First-principles data

At the r²SCAN on r²SCAN+rVV10 geometries level, a surface Hf atom (bonded to 5 O, and to F of the adsorbate; 1.0 Å below the adsorbate-free surface's top heavy atom) beside the adsorbed product of the step WF5* → WF4* + F* (earlier: WF6 dissociates at its bond to F) on HfO2(-111) (monoclinic, clean surface) (surface coverage 0.76 nm⁻²) (remark: the product may have lower forms) shows a ground-state q_Bader(Hf) of 2.66 e and a final-state partial charge on Hf from Bader analysis, including the charge of the core hole of 2.80 e.
At the ωB97X-D3(BJ) level, the first-order saddle point on the gas-phase protolysis pathway from InCl2I + HI to InClI2 + HCl (singlet PES) shows a forming H–Cl bond length of 1.74 angstrom and a Mayer bond order of the developing hydrogen–chlorine bond of 0.30.
At the harmonic transition-state theory on RPBE//rev-vdW-DF2 level, the reaction HCl* → Cl* + H* on Ru(0001) precovered with 6.9 Cl per nm² (1.02 nm² cell) (remark: any barrier to entering the layer is left out; the saddle is mainly another motion than the bond's breaking) shows a log10 of the reactive uptake coefficient at 300 °C, excluding site blocking by the layer of -9.0.
At the DD-PBE0 on HSE06 geometries level, a B-on-C substitution neighboring an Al-on-Si substitution (B(C)–Al(Si)) in 4H-SiC (4H polytype, charge -1, spin 1/2, on the hexagonal site of Si and the quasi-cubic site of C, about Cs symmetry, nucleus: Si with 3 C at 1.89 to 1.90 Å and 1 B at 1.91 Å, 1.91 Å from the atom with the most spin) (remark: the isotropic part lacks core polarization) shows a Fermi-contact hyperfine coupling a for silicon-29 of 20.1 MHz and a ²⁹Si dipolar hyperfine coupling T (A∥ = a_iso + 2T) of 0.93 MHz.